Calculated properties

| Formula | Space group | Method | Result |
|---|---|---|---|
| IrNi$_3$Ca$_2$Sb$_4$ | P-4m2, #115 | r2SCAN meta-GGA | L* (CIELAB colour) 72; a* coordinate in CIELAB color space 6; CIELAB b* 4; CIELAB chroma 7 |
| IrOCl$_3$ | P4$_2$/mnm, #136 | HSE06 hybrid DFT | calculated direct gap E$_g$^dir 0.98 eV |